Compound & Space group & System & Functional & Remark & Result \\
\hline
Ti$_{4}$PdCu & I422, No. 97 & - & optB88-vdW & doubtful: it includes the strain energy of another functional's geometry & E$_{f}$ -0.16 eV per atom \\
SnB$_{2}$O$_{3}$F$_{2}$ & P31m, No. 157 & - & SevenNet-0 (machine-learned potential) & - & average volume per atom 11.2 Å^3/atom \\
Ti$_{2}$Te$_{3}$ & R$\bar{3}$, No. 148 & - & r2SCAN & - & cell parameter a 6.796 Å; unit-cell edge length c 19.01 Å; ρ$_{calc}$ 6.271 g/cm3; ⟨d$_{NN}$⟩ 2.779 Å; shortest center-to-vertex distance in the Ti coordination polyhedron 2.778 Å; maximum first-shell bond length around titanium 3.038 Å \\
C16H4Br4N4 & P-1 & +3.6% biaxial strain in the (100) plane & HSEsol & - & calculated min. direct gap 2.398 eV; hole eff. mass (directional harmonic avg.) 2.006 m₀ \\
LaHfSbO$_{6}$ & P312, No. 149 & +1% biaxial (11$\bar{2}$0) strain at constant perpendicular cell length & PBEsol & - & calculated bandgap 3.25 eV \\
ordered In$_{0.5}$Ga$_{0.5}$Sb$_{0.5}$As$_{0.5}$ & Pmm2, No. 25 & - & HSE06 & doubtful: it includes the strain energy of another functional's geometry & E$_{f}$ -0.29 eV per atom \\
PtAgIr6 & P4/mmm & - & PET-OMat-S (machine-learned potential) & - & average volume per atom 15.0 Å^3/atom \\
ordered PdTe$_{0.5}$Se$_{0.5}$S & P1, No. 1 & biaxially strained by +0.5% in the (001) plane & HSE06 & - & calculated bandgap 1.09 eV \\
ordered Sn$_{0.5}$Si$_{0.5}$C$_{7}$ & R3m, No. 160 & - & PET-MAD-S 1.6 (machine-learned potential) & - & E$_{f}$ 0.63 eV per atom \\
Ag$_{3}$Cd$_{2}$AsO$_{6}$ & C2/m, No. 12 & - & r2SCAN & - & E$_{f}$ -0.92 eV per atom \\
AuSi$_{2}$ & I4/mmm, No. 139 & - & PBEsol & - & average volume per atom 16.6 Å^3/atom \\
Ta$_{4}$Os$_{2}$NiPdSn$_{4}$ & I$\bar{4}$, No. 82 & +3% biaxial (001) strain at constant perpendicular cell length & r2SCAN0+SOC & - & calculated min. direct gap 1.967 eV \\
CePtSi & I4$_{1}$md, No. 109 & external pressure of 3 GPa & HSE06 & - & average volume per atom 19.8 Å^3/atom \\
RuP$_{4}$ & C222$_{1}$, No. 20 & constrained to the FeP$_{4}$ lattice & TASK & - & m$_{e}$* 0.33 m₀ \\
Hf2VSe4Te2 & P3m1 & on the lattice of Mo2VSe4Te2 & HSE06+D3(BJ) & - & calculated bandgap 0.00 eV \\
ZnSnGePAs & P1 & -2% biaxial strain in the (001) plane & r2SCAN & - & energy difference ΔE with respect to the unstrained lattice 8.070 meV/atom; mean in-plane normal stress in the tension-positive convention -3.026 GPa \\